{"formula": "PtNi2GeSi2", "sg": "No. 6", "xc": "SCAN", "remark": "doubtful: it includes the strain energy of another functional's geometry", "energy of formation [eV per atom]": -0.44}
{"formula": "Sr2HfNbO6", "sg": "P4/mmm", "xc": "DFT (PBEsol)", "energy of formation [eV per atom]": -3.20}
{"formula": "TaNbP2", "sg": "No. 5", "xc": "DFT (PBEsol)", "energy of formation [eV per atom]": -1.06}
{"formula": "La3AgSnS7", "sg": "No. 173", "xc": "DFT (PBE)", "energy of formation [eV per atom]": -1.51}
{"formula": "CuNbO3", "sg": "No. 161", "xc": "DFT (PBE)", "energy of formation [eV per atom]": -1.89}
{"formula": "SnGe7", "sg": "No. 215", "xc": "DFT-LDA", "energy of formation [eV per atom]": 0.03}
{"formula": "Ga2AlAs3", "sg": "No. 9", "xc": "DFT (r2SCAN)", "remark": "doubtful: it includes the strain energy of another functional's geometry", "energy of formation [eV per atom]": -0.51}
{"formula": "HfTiF8", "sg": "No. 3", "xc": "DFT-LDA", "remark": "doubtful: it includes the strain energy of another functional's geometry", "energy of formation [eV per atom]": -3.64}
{"formula": "Cr3GaO", "sg": "No. 221", "xc": "DFT (PBEsol)", "energy of formation [eV per atom]": -0.46}
{"formula": "In6GaAlAs8", "sg": "No. 6", "xc": "DFT (PBEsol)", "energy of formation [eV per atom]": -0.21}
{"formula": "Li4Br3Cl", "sg": "Pm-3m", "xc": "PBEsol+D3", "energy of formation [eV per atom]": -1.84}
{"formula": "MoCrNi2", "sg": "No. 123", "xc": "SevenNet-0 (machine-learned potential)", "energy of formation [eV per atom]": -0.05}
{"formula": "Sc3Y2AlN6", "sg": "No. 156", "xc": "DFT (PBEsol)", "remark": "doubtful: it includes the strain energy of another functional's geometry", "energy of formation [eV per atom]": -1.62}
{"formula": "Zn2GeSiN4", "sg": "No. 7", "xc": "r2SCAN+D3(BJ)", "remark": "doubtful: it includes the strain energy of another functional's geometry", "energy of formation [eV per atom]": -0.68}
{"formula": "Ti2ZrN3", "sg": "No. 164", "xc": "MACE-MPA-0 (machine-learned potential)", "energy of formation [eV per atom]": -1.66}
{"formula": "InGaN2", "sg": "No. 8", "xc": "MACE-MPA-0 (machine-learned potential)", "energy of formation [eV per atom]": -0.21}